{"formula": "gas-phase abstraction Ir(EtCp)(CO)2 + H → Ir(cyclo[C(CHCH3)CHCHCHCH])(CO)2 + H2", "xc": "ωB97X-D3(BJ)", "charge on Ir in the first product from Hirshfeld population analysis [e]": 0.05, "distance between the two newly bonded H atoms in the second product [angstrom]": 0.76, "Mayer bond order of the newly formed hydrogen–hydrogen bond in the second product": 1.00}